Simulation summary

We ran r²SCAN on perovskite TmLaO3 and found that its mass density is 8.03 g/cm^3 and its E_compound − E_competing phases is -4 meV per atom.

We ran r2SCAN+rVV10 on Ga4Ba5Se10 [Fmm2] and found that its mass density is 5.42 g/cm^3, its E_compound − E_competing phases is 2 meV per atom and its cohesive energy is 4.28 eV per atom.

We ran r2SCAN+rVV10 on Cu4TiS4 [I-42m] and found that its mass density is 4.68 g/cm^3, its E_compound − E_competing phases is -39 meV per atom and its cohesive energy is 4.47 eV per atom.

We ran r²SCAN on MoGa7Si8O28 [P1] and found that its mass density is 4.32 g/cm^3, its E_compound − E_competing phases is 64 meV per atom and its cohesive energy is 5.76 eV per atom.

We ran r2SCAN+rVV10 on BiNa2Cs2 [R-3m] and found that its mass density is 3.02 g/cm^3, its E_compound − E_competing phases is 55 meV per atom, its cohesive energy is 1.64 eV per atom and its D(EF) is 0.32 per eV per atom.

When ZnGeTeO6 [P4_2nm] is calculated with r²SCAN, the mass density is 6.41 g/cm^3, the E_compound − E_competing phases is 10 meV per atom and the cohesive energy is 4.17 eV per atom.

When YHf5N6 [C2/m] is calculated with r²SCAN, the mass density is 12.32 g/cm^3, the E_compound − E_competing phases is 43 meV per atom, the cohesive energy is 7.34 eV per atom and the D(EF) is 0.27 per eV per atom.

We ran r²SCAN on FeMn5 [Cmmm] and found that its mass density is 6.81 g/cm^3, its E_compound − E_competing phases is 47 meV per atom, its cohesive energy is 3.42 eV per atom and its D(EF) is 0.69 per eV per atom.

When BiTi [P4/nmm] is calculated with r2SCAN+rVV10, the mass density is 8.80 g/cm^3, the E_compound − E_competing phases is 38 meV per atom, the cohesive energy is 3.96 eV per atom and the D(EF) is 0.67 per eV per atom.

When Ca3Ag3In8 [Immm] is calculated with r²SCAN, the mass density is 6.65 g/cm^3, the E_compound − E_competing phases is 18 meV per atom, the cohesive energy is 2.82 eV per atom and the D(EF) is 0.24 per eV per atom.

When YRb5O4 [Pbca] is calculated with r²SCAN, the mass density is 3.88 g/cm^3, the E_compound − E_competing phases is 12 meV per atom and the cohesive energy is 3.73 eV per atom.

When K3PdHg2 [Pnma] is calculated with r²SCAN, the mass density is 4.80 g/cm^3, the E_compound − E_competing phases is 17 meV per atom, the cohesive energy is 1.48 eV per atom and the D(EF) is 0.32 per eV per atom.

When ZnMg2As2 [P3m1] is calculated with r2SCAN+rVV10, the mass density is 4.42 g/cm^3, the E_compound − E_competing phases is 5 meV per atom and the cohesive energy is 2.89 eV per atom.

When Ga6Y [P4/nbm] is calculated with r²SCAN, the mass density is 6.38 g/cm^3, the E_compound − E_competing phases is -8 meV per atom, the cohesive energy is 3.37 eV per atom and the D(EF) is 0.14 per eV per atom.

We ran r2SCAN+rVV10 on ScHoTe [P4/nmm] and found that its mass density is 7.60 g/cm^3, its E_compound − E_competing phases is -8 meV per atom and its D(EF) is 0.43 per eV per atom.

When InCa2N [P6_3/mmc] is calculated with r²SCAN, the mass density is 3.77 g/cm^3, the E_compound − E_competing phases is 61 meV per atom, the cohesive energy is 3.62 eV per atom and the D(EF) is 0.32 per eV per atom. As measured, InCa2N (orthorhombic) has a density of 3.915 g/cm³ (single crystal, 160 K, X-ray density from lattice parameters).